DFT-HSE06 gives Ga3SiCN3 (Pm) a theoretical electronic band gap of 3.85 eV.
DD-r2SCANH with spin-orbit coupling gives BaAs2 (Pc) a theoretical electronic band gap of 0.85 eV.
DFT-HSE06 predicts that cubic trisilver phosphate (P$\bar{4}$3n) has a theoretical electronic band gap of 1.77 eV.
DFT-HSE06 predicts that Cs2Ca2TeO6 (R-3) has a theoretical electronic band gap of 4.35 eV.
DFT-r2SCAN predicts that trigonal Al$_4$Ce$_3$Si$_6$ (P$\bar{3}$m1) has a theoretical electronic band gap of 0.00 eV.
DFT-r2SCAN gives monoclinic BeHf$_2$Si (P2$_1$/m) a theoretical electronic band gap of 0.00 eV.
DFT-HSE06 gives pyrochlore scandium pyrosilicate a theoretical electronic band gap of 5.71 eV.
DFT-HSE06 gives SrWN3 (P21/c) a theoretical electronic band gap of 2.25 eV.
DFT-HSE06 gives trigonal Mn$_3$Nb$_6$O$_{11}$ (P$\bar{3}$m1) a theoretical electronic band gap of 1.30 eV.
r2SCAN+U predicts that t-lithium iron dioxide (Pna2$_1$) has a theoretical electronic band gap of 3.54 eV.
DFT-HSE06 gives tetragonal AgTe$_2$Y (P$\bar{4}$2$_1$m) a theoretical electronic band gap of 1.47 eV.
DFT-r2SCAN gives hexagonal Al$_3$PtSc$_3$Si$_2$ (P$\bar{6}$2m) a theoretical electronic band gap of 0.00 eV.
DFT-r2SCAN gives monoclinic Ag$_3$F$_{14}$Hf$_2$ (C2/m) a theoretical electronic band gap of 0.90 eV.
DFT-HSE06 gives orthorhombic KSe$_3$Tl (Cmc2$_1$) a theoretical electronic band gap of 1.05 eV.
HSE06 with spin-orbit coupling gives monoclinic titanium tritelluride (P2$_1$/m) a theoretical electronic band gap of 0.00 eV.
DFT-HSE06 predicts that hexagonal BrCs$_3$O (P6$_3$/mmc) has a theoretical electronic band gap of 3.01 eV.
DFT-HSE06 gives rhombohedral As$_2$CaTi (R$\bar{3}$m) a theoretical electronic band gap of 0.00 eV.
DFT-HSE06 gives anti-Ruddlesden-Popper OSb$_2$Sr$_4$ (I4/mmm) a theoretical electronic band gap of 1.56 eV.
DFT-r2SCAN predicts that the rubidium lithium aluminum fluoride Rb2LiAlF6 (Fm-3m, cubic) has a theoretical electronic band gap of 8.65 eV.
DFT-HSE06 predicts that layered perovskite F$_4$K$_2$Mg has a theoretical electronic band gap of 8.83 eV.
DFT-HSE06 gives cubic LiTCB (P$\bar{4}$3m) a theoretical electronic band gap of 8.02 eV.
DFT-r2SCAN gives trigonal CeLi$_2$N$_2$ (P$\bar{3}$m1) a theoretical electronic band gap of 1.44 eV.
DFT-HSE06 gives Mg3ZnO4 (Pm-3m) a theoretical electronic band gap of 4.23 eV.
DFT-HSE06 predicts that In2TeS2 (R3m) has a theoretical electronic band gap of 1.50 eV.
r2SCAN+U gives tetragonal perovskite O$_3$PbV a theoretical electronic band gap of 1.70 eV.
DFT-r2SCAN predicts that orthorhombic C$_2$GeTi$_4$ (Cmcm) has a theoretical electronic band gap of 0.00 eV.
G0W0 with spin-orbit coupling predicts that tetragonal Be$_3$Te$_4$Zn (I$\bar{4}$2m) has a theoretical electronic band gap of 2.89 eV.
DFT-r2SCAN gives monoclinic Ca$_2$IrNiO$_6$ (P2$_1$/c) a theoretical electronic band gap of 0.71 eV.
DFT-r2SCAN predicts that Pd4InSi (Pmc21) has a theoretical electronic band gap of 0.00 eV.
r2SCAN+rVV10 predicts that trigonal ordered HgTe$_{0.2}$S$_{0.8}$ (P3m1) has a theoretical electronic band gap of 0.00 eV.
DFT-HSE06 gives triclinic ordered Hf$_{0.5}$Zr$_{0.5}$O$_2$ (P$\bar{1}$) a theoretical electronic band gap of 5.40 eV.
DFT-HSE06 predicts that monoclinic LaNb$_7$O$_{12}$ (P2$_1$/c) has a theoretical electronic band gap of 1.21 eV.